We ran PBEsol on TiCoSi (space group Pnma) and found that its density ρ is 5.91 g/cc, its E_compound − E_competing phases is -73 meV/atom and its DOS at the Fermi level is 0.88 per eV per atom.